{"formula": "reaction Ru(dmpd)2* → Ru(CH3C(CH)CHC(CH2)CH3)(dmpd)* + H* on Ru(10-15) precovered with 5.9 O per nm²", "case": "1.69 nm² cell, dmpd: 2,4-dimethylpentadienyl", "xc": "harmonic transition-state theory on RPBE//rev-vdW-DF2", "remark": "the layer rearranges into a higher form than its reference, and a lower one may exist; the search may have missed a lower arrangement of the layer; may be too fast, as any rise to the separated fragments isn't counted", "log10 of the reactive sticking probability at 300 °C, assuming no blocking by the layer": -19.6}
{"formula": "Rh(111) surface step N₂H₄(a) → NH₂NH(a) + H(a) (1.9 MeCp/nm² preadsorbed)", "case": "cell cross-section 1.57 nm^2", "xc": "harmonic transition-state theory on optB88-vdW//rev-vdW-DF2", "remark": "the same calculation in rev-vdW-DF2 missed its lab check on clean surfaces' barriers; any barrier to entering the layer is left out", "log10 of the reactive sticking probability at 300 °C, assuming no blocking by the layer": -0.2}
{"formula": "CH₃CH₂OH* → CH₃CH₂O* + H* on Ir(111) with 2.5 Me-amd per nm²", "case": "1.61 nm² cell, Me-amd: N,N'-dimethylacetamidinate", "xc": "harmonic transition-state theory on optB88-vdW//rev-vdW-DF2", "remark": "the same calculation in rev-vdW-DF2 missed its lab check on clean surfaces' barriers; any barrier to entering the layer is left out", "log10 of the reactive sticking probability at 300 °C, assuming no blocking by the layer": -1.3}
{"formula": "decomposition of surface-bound MoO₂I₂ to surface-bound MoO₂I and I on Mo(321) with 5.4 coadsorbed Al atoms per nm²", "case": "cell cross-section 1.11 nm^2", "xc": "harmonic transition-state theory on r²SCAN+rVV10//rev-vdW-DF2", "remark": "the same calculation in rev-vdW-DF2 missed its lab check on clean surfaces' barriers; may be too fast, as any rise to the separated fragments isn't counted", "log10 γ at 300 °C, γ = reaction probability per gas-surface collision": 0.0}
{"formula": "SiI₃OH* dissociation to SiI₃* and OH* on the silicon-terminated hexagonal MoSi₂(10-11) surface", "xc": "harmonic transition-state theory on RPBE//rev-vdW-DF2", "remark": "the surface itself rearranges", "log10 γ at 300 °C, γ = reaction probability per gas-surface collision": -20.0}